Calculated properties

Calculations on a surface O atom (bonded to H and 2 Hf; accepting an H bond from O, donating an H bond to O; 0.4 Å below the adsorbate-free surface's top heavy atom) beside reacted hexafluoroacetylacetone (enol) (split into C5HF6O2 (on Hf) and H (on O)) on HfO2(001) (monoclinic, aminated, 3.8 bridging NH2 + 3.8 bridging OH per nm²) (surface concentration Γ = 0.95 nm⁻²) with r2SCAN ΔSCF on r2SCAN+rVV10 geometries (remark: its lab check passed, but had no case like this; the surface is metastable, as it has a lower form; other products may be lower) yield a binding energy Eb of the oxygen 1s level with respect to the vacuum level of the surface without adsorbates (calibrated to one measured line) of 535.90 eV, a XPS chemical shift of O 1s from the substrate component of 1.19 eV, an initial-state component of the O 1s binding energy shift with respect to the substrate line of 0.47 eV and an O 1s XPS shift due to final-state effects, measured from the substrate's own peak of 0.72 eV.
With r2SCAN+rVV10, we obtain for one N2 molecule in glassy SiO_x at x = 1.75 (Si40O70 structural model) (energetically preferred site in one glass model, centered 3.17 Å from the nearest atom of the unperturbed network, closest approach N–O at 3.17 Å) (remark: not checked against measurements; the glass is a bond-switching model) an incorporation energy relative to the isolated gas species (negative if bound) of -0.32 eV and a zero-point energy correction to the solution energy of 0.02 eV.
Calculations on Be on Al's site in alpha-Al2O3 [R-3c] (charge +1, spin 1, about C1 symmetry, nucleus: O with 4 Al at 1.88 to 2.02 Å, 2.45 Å from the atom with the most spin) with DD-PBE0 on HSE06 geometries yield an isotropic ¹⁷O HFCC of -12.2 MHz, an electron–nuclear dipolar coupling constant T for ¹⁷O (A∥ = A_iso + 2T) of -11.2 MHz, a ¹⁷O quadrupole coupling constant of -0.95 MHz and a ∫(ρ↑ − ρ↓) dV over the atom's Voronoi cell of 0.125 electrons.
Calculations on an In atom (with a share of the trapped electrons; neighbours O at 2.21, 2.26, 2.34 and 2.54 Å; nearest metal Ga at 3.19 Å; 1.75 Å from the defect) at an O vacancy (charge 0; the missing O was bonded to 1 In, 1 Ga and 1 Zn; nearest metals In at 1.8 Å, Ga at 2.5 Å, Zn at 2.6 Å, Zn at 2.7 Å and In at 3.3 Å) in amorphous oxide with a metal composition of In:Ga:Zn = 3:2:1 with r2SCAN meta-GGA (remark: a learned potential made the glass; it may ionize in a larger cell) yield a change in s-orbital occupation in the atomic sphere relative to the same atom in the defect-free structure of 0.25.